DFT results

tetragonal SrPd2Pb2 (I4/mmm); r²SCAN; energy above competing phases: 40 meV/atom; states at Fermi level: 0.55 per eV per atom
MgOs2P2 (I4/mmm); r²SCAN; energy above competing phases: 65 meV/atom; states at Fermi level: 0.31 per eV per atom
orthorhombic Y4Ni4Si7 (Cmcm); r²SCAN; energy above competing phases: 17 meV/atom; states at Fermi level: 0.38 per eV per atom
BaCa6Cu (Cmcm); GGA-PBE; energy above competing phases: 28 meV/atom
monoclinic Y2Br3 (C2/m); r2SCAN+rVV10; energy above competing phases: -14 meV/atom
K2V3O8 (P1); r²SCAN; energy above competing phases: 54 meV/atom
Ti4H3 (I41/amd); r²SCAN; energy above competing phases: 34 meV/atom
KGeCl3 (P212121); r2SCAN+rVV10; energy above competing phases: 21 meV/atom
orthorhombic FeF4 (P21212); r2SCAN+U; energy above competing phases: 37 meV/atom
CsMnHfAsS2 (Cmcm); r2SCAN+rVV10; energy above competing phases: 45 meV/atom
hexagonal Lu3PdAl5 (P-62m); r²SCAN; energy above competing phases: -22 meV/atom; states at Fermi level: 0.27 per eV per atom
tetragonal FeIrSbO6 (P-421m); r²SCAN; energy above competing phases: 35 meV/atom
monoclinic Bi2O2(SeO3) (Cc); r2SCAN+rVV10; energy above competing phases: 26 meV/atom
rhombohedral Mg3Ni4O8 (R-3m); r²SCAN; energy above competing phases: 7 meV/atom
tetragonal K2NiMnCl6 (P4/mbm); r2SCAN+U+rVV10; energy above competing phases: 21 meV/atom
Mg(OH)2·H2O (Cc); r2SCAN+D3; energy above competing phases: 26 meV/atom
monoclinic Zn2Ni3Co2Se7 (C2); r²SCAN; energy above competing phases: 67 meV/atom
triclinic K2BaCrCl6 (P-1); r2SCAN+rVV10; energy above competing phases: 39 meV/atom
CsC2N3 (P1); r2SCAN+rVV10; energy above competing phases: 31 meV/atom
monoclinic Au2SiS4 (C2/m); r2SCAN+rVV10; energy above competing phases: 53 meV/atom
triclinic NiFeF6 (P-1); r2SCAN+U; energy above competing phases: 24 meV/atom
orthorhombic Ba2TiReO6 (Pmma); r2SCAN+U; energy above competing phases: 9 meV/atom
monoclinic K14Co8O23 (Cm); r2SCAN+U; energy above competing phases: 46 meV/atom
monoclinic PaMnSi2 (P21/m); r²SCAN; energy above competing phases: 32 meV/atom
orthorhombic CuBe3S4 (Pmm2); r2SCAN+rVV10; energy above competing phases: 54 meV/atom; states at Fermi level: 0.30 per eV per atom
BeIF (P21/c); HSE06+D3; energy above competing phases: 37 meV/atom
orthorhombic Cs2RbAuGe4 (Pmmn); r2SCAN+rVV10; energy above competing phases: 7 meV/atom
monoclinic HgSc2O4 (C2/m); r²SCAN; energy above competing phases: 5 meV/atom
LiGeSbO4 (P1); r2SCAN+U; energy above competing phases: 30 meV/atom
SrMnIrO6 (P312); r2SCAN+U; energy above competing phases: -39 meV/atom
monoclinic Rb2CuAuSe2 (P2/m); r²SCAN; energy above competing phases: 0 meV/atom
CaGdAlO4 (C2/m); GGA-PBE; energy above competing phases: 21 meV/atom